NaAg2F3 (Pmmn)
functional: r2SCAN meta-GGA
nearest-neighbour bond length d(Na–F): 2.26 Å
nearest-neighbour bond length d(Ag–F): 2.36 Å